DFT results

[DFT (r2SCAN)] MgSc3Cu2 (P4/mmm): crystal density = 4.131 g/cm3, average nearest-neighbour interatomic distance = 2.849 Å, lattice constant a = 3.231 Å, lattice parameter c = 11.02 Å, mean Cu-site bond distance (CN = 8) = 2.794 Å